Computed values

We ran HSE06 on free-standing InSe monolayer with Ti at the Se site (remark: the same atoms are lower as another defect; such sites, shapes and spins missed their lab check) and found that its out-of-plane height of Ti above the monolayer's outer atomic plane in the -1 charge state is 0.38 Å and its net atomic charge of Ti from Bader analysis, charge state -1 is 1.09 e.